face-centered cubic Pt, (110) surface plane; DFT-r2SCAN; specific surface energy: 1.9 J/m2; vs measured: Pt (Fm-3m): mean surface energy 2.28 J/m² (at the melting point)